{"formula": "AlLa2O6Rh", "sg": "Pmc21, No. 26", "xc": "r2SCAN", "incompressibility [GPa]": 191}